Computed values

Q: What does r2SCAN give for BeHgS2 in Cm, no. 8?
A: The formation energy is -0.67 eV per atom.

Q: What does PBEsol give for GaY3Zn2 in P-3m1, no. 164?
A: The formation energy is -0.46 eV per atom.